First-principles data

Formula & Functional & Result & lab value \\
\hline
zircon-type ScAsO₄ & Boltzmann equation in r2SCAN & proportion of κL due to wave-like phonon tunnelling at 300 K (Boltzmann equation, r2SCAN) 4.85 %; κL,max/κL,min at 300 K (r2SCAN, BTE) 1.24; κ_lat along the lowest-conductivity axis (T = 300 K, BTE, r²SCAN) 9.48 W m⁻¹ K⁻¹; average relative linewidth ⟨Γ/ω⟩ at 300 K from the r2SCAN phonon Boltzmann equation 1.65 %; average lattice thermal conductivity at 300 K from the Boltzmann transport equation with r2SCAN 10.25 W m⁻¹ K⁻¹; direction-averaged κL (r2SCAN, 300 K, 20 nm grains) 5.01 W m⁻¹ K⁻¹ & - \\
ilmenite-type SnCdO₃ & r2SCAN+U & theoretical band-gap energy 1.80 eV & band gap 3.07 eV (ilmenite) \\